BaAgSi2P3 in P21/m, on the lattice of BaCuSi2P3; r²SCAN (remark: without LO-TO splitting); highest optical phonon frequency at Γ: 520 cm-1
Ba2Rh in P63mc; optB88-vdW; mean atomic volume: 40.7 Å3/atom
BaZnOSe in P3m1; r²SCAN (remark: without LO-TO splitting); highest optical phonon frequency at Γ: 530 cm-1
Pt5RuGe2Si in Amm2; r²SCAN; mean atomic volume: 15.1 Å3/atom
rhombohedral SrNaP in #166; SOGGA; mean atomic volume: 29.0 Å3/atom
rhombohedral NbAg3S3Se in #160, at the lattice parameters of Ag3VS3Se; r²SCANh+SOC; calculated band gap: 2.37 eV
Al6AsSb5 in Pmm2; PBEsol (remark: doubtful); static dielectric constant ε0: 13.2
cubic IrTiTa2 in #225; HSE06; minimum optical phonon frequency ω_min at the Γ point (imaginary modes negative): 152.1 cm-1